{"formula": "cubic CdF2", "case": "under biaxial strain of -0.8% in the (001) plane", "xc": "DFT-PBEsol", "strain-induced change in total energy [meV atom⁻¹]": 1.071, "mean in-plane normal stress in the tension-positive convention [GPa]": -1.598}
{"formula": "CGe", "sg": "R-3m", "case": "uniaxial strain ε = +2% along [1-100]", "xc": "PET-MAD-S 1.6 (machine-learned potential)", "strain-induced change in total energy [meV atom⁻¹]": 5.126, "stress along the uniaxial loading direction (positive for tension) [GPa]": 6.517}
{"formula": "wurtzite InN", "sg": "P63mc", "case": "-2.4% biaxial strain in the (0001) plane, other dimensions held", "xc": "DFT-PBE", "strain-induced change in total energy [meV atom⁻¹]": 17.77, "mean in-plane normal stress in the tension-positive convention [GPa]": -7.670}
{"formula": "MgO2Zn", "sg": "P-6m2", "case": "under biaxial strain of -3% in the (0001) plane", "xc": "rigid-ion Morse (force field)", "strain-induced change in total energy [meV atom⁻¹]": 20.41, "mean in-plane normal stress in the tension-positive convention [GPa]": -10.75}
{"formula": "wurtzite ZnS", "sg": "P63mc", "case": "-2% biaxial strain in the (0001) plane", "xc": "Stillinger-Weber (force field)", "strain-induced change in total energy [meV atom⁻¹]": 6.689, "mean in-plane normal stress in the tension-positive convention [GPa]": -3.109}
{"formula": "zinc-blende BP", "sg": "F-43m", "case": "under biaxial strain of +1.2% in the (001) plane", "xc": "PET-OMat-S (machine-learned potential)", "strain-induced change in total energy [meV atom⁻¹]": 3.517, "mean in-plane normal stress in the tension-positive convention [GPa]": 3.999}
{"formula": "rock-salt CaSe", "sg": "Fm-3m", "case": "uniaxial strain ε = +1% along [001]", "xc": "DFT-PBE", "strain-induced change in total energy [meV atom⁻¹]": 0.786, "stress along the uniaxial loading direction (positive for tension) [GPa]": 0.944}
{"formula": "parascandolaite (F3KMg)", "case": "under biaxial strain of +2.4% in the (001) plane", "xc": "PET-OMAD-S (machine-learned potential)", "strain-induced change in total energy [meV atom⁻¹]": 6.527, "mean in-plane normal stress in the tension-positive convention [GPa]": 3.260}
{"formula": "β′-AgMg", "case": "under biaxial strain of +2.4% in the (110) plane, other dimensions fixed", "xc": "DFT-PBEsol", "remark": "doubtful", "strain-induced change in total energy [meV atom⁻¹]": 10.32}
{"formula": "InGaN2", "sg": "R-3m", "case": "+3% uniaxial strain along [0001], other dimensions held", "xc": "GFN1-xTB (tight binding)", "strain-induced change in total energy [meV atom⁻¹]": 5.978, "stress along the uniaxial loading direction (positive for tension) [GPa]": 4.974}
{"formula": "AlBGa2N4", "sg": "P-42m", "case": "under biaxial strain of +0.75% in the (001) plane", "xc": "rev-vdW-DF2", "strain-induced change in total energy [meV atom⁻¹]": 1.025, "mean in-plane normal stress in the tension-positive convention [GPa]": 2.530}
{"formula": "bromellite (BeO)", "case": "under biaxial strain of -1% in the (0001) plane", "xc": "DFT-PBE", "strain-induced change in total energy [meV atom⁻¹]": 2.637, "mean in-plane normal stress in the tension-positive convention [GPa]": -5.396}
{"formula": "face-centered cubic Ir", "case": "under +6.75% shear between [001] and [110]", "xc": "PET-OMat-S (machine-learned potential)", "strain-induced change in total energy [meV atom⁻¹]": 52.34, "shearing stress [GPa]": 17.04}
{"formula": "zinc-blende AsGa", "case": "uniaxial strain ε = -2.4% along [110]", "xc": "DFT (r2SCAN)", "strain-induced change in total energy [meV atom⁻¹]": 5.134, "stress along the uniaxial loading direction (positive for tension) [GPa]": -3.092}
{"formula": "brucite (H2MgO2)", "case": "under biaxial strain of +2% in the (0001) plane", "xc": "PET-OMat-S+D3(BJ) (machine-learned potential)", "strain-induced change in total energy [meV atom⁻¹]": 3.919, "mean in-plane normal stress in the tension-positive convention [GPa]": 3.832}
{"formula": "LiF", "sg": "Fm-3m", "case": "+1.5% uniaxial strain along [001], other dimensions held", "xc": "DFT-PBEsol", "strain-induced change in total energy [meV atom⁻¹]": 0.642}
{"formula": "STeZn2", "sg": "P-4m2", "case": "under biaxial strain of +3% in the (001) plane", "xc": "PBEsol+D3(BJ)+U", "strain-induced change in total energy [meV atom⁻¹]": 9.219, "mean in-plane normal stress in the tension-positive convention [GPa]": 2.180}
{"formula": "CdO", "sg": "Fm-3m", "case": "uniaxial strain ε = +0.8% along [111]", "xc": "DFT (r2SCAN)", "strain-induced change in total energy [meV atom⁻¹]": 0.371, "stress along the uniaxial loading direction (positive for tension) [GPa]": 1.143}
{"formula": "wurtzite AlN", "sg": "P63mc", "case": "+2.4% biaxial strain in the (0001) plane, other dimensions held", "xc": "WC", "strain-induced change in total energy [meV atom⁻¹]": 18.36, "mean in-plane normal stress in the tension-positive convention [GPa]": 11.04}
{"formula": "Ca3Cl3P perovskite", "case": "under biaxial strain of +3% in the (001) plane", "xc": "PET-MAD-S 1.6+D3(BJ) (machine-learned potential)", "strain-induced change in total energy [meV atom⁻¹]": 14.95, "mean in-plane normal stress in the tension-positive convention [GPa]": 2.853}
{"formula": "cubic BaF2", "case": "under biaxial strain of -1% in the (111) plane", "xc": "DFT-PBEsol", "strain-induced change in total energy [meV atom⁻¹]": 1.505, "mean in-plane normal stress in the tension-positive convention [GPa]": -1.002}
{"formula": "CSi", "sg": "P3m1", "case": "+2% strain along [1-100], no Poisson relaxation", "xc": "Tersoff (force field)", "strain-induced change in total energy [meV atom⁻¹]": 6.278, "stress along the uniaxial loading direction (positive for tension) [GPa]": 9.414}
{"formula": "rock-salt BaSe", "sg": "Fm-3m", "case": "uniaxial strain ε = -2% along [111]", "xc": "LDA+SOC", "strain-induced change in total energy [meV atom⁻¹]": 1.739, "stress along the uniaxial loading direction (positive for tension) [GPa]": -0.784}
{"formula": "NaCl-type BaTe", "case": "under biaxial strain of +2% in the (001) plane, other dimensions fixed", "xc": "MACE-MPA-0 (machine-learned potential)", "strain-induced change in total energy [meV atom⁻¹]": 8.596, "mean in-plane normal stress in the tension-positive convention [GPa]": 1.471}